YPt5Al2 (I4/mmm, no. 139) | PBEsol | bulk modulus: 196 GPa